Simulation summary

[HSE06] SrAgVTe3 (No. 11), (100) surface, 7.6 Å thick: theoretical energy band gap = 0.85 eV